| crystal | symmetry | theory | modulus of rigidity (G) [GPa] | Young's modulus [GPa] |
|---|---|---|---|---|
| Zr$_{5}$Si$_{3}$N | P6$_{3}$/mcm, #193 | r2SCAN | 109 | 266 |
| LiCu$_{3}$TiTe$_{4}$ | P$\bar{4}$3m, #215 | r2SCAN+rVV10 | 17 | 44 |
| CaZn$_{2}$ | Imma, #74 | r2SCAN | 27 | 70 |
| Ca$_{4}$In$_{2}$O | I4$_{1}$/amd, #141 | r2SCAN+rVV10 | 40 | 94 |
| Mn3N4 | Pnma | r2SCAN | 100 | 256 |
| ClK2ORb | No. 127 | r2SCAN+rVV10 | 12 | 30 |
| Y$_{3}$Cu$_{2}$Ga$_{9}$ | Immm, #71 | r2SCAN | 51 | 127 |
| Zr2InN | P63/mmc | PBEsol | 86 | 216 |
| Ba2Mg15Al2 | R-3m | r2SCAN | 29 | 68 |
| InAl$_{2}$N$_{3}$ | Cmc2$_{1}$, #36 | LDA | 99 | 253 |
| schiavinatoite (NbBO$_{4}$) | - | r2SCAN | 158 | 399 |
| Fe$_{13}$Ag$_{3}$ | P4/mmm, #123 | r2SCAN | 46 | 126 |